First-principles data

Q: What does mBJ give for ScInGaN3 (space group Cm)?
A: The m$_{e}$* is 0.24 m_0.